First-principles data

cubic Bi12TiO20 (I23) by r2SCANh → electronic permittivity 5.39, lowest optical vibration at Γ 42 cm⁻¹, highest vibration at Γ, with the longitudinal shift 733 cm⁻¹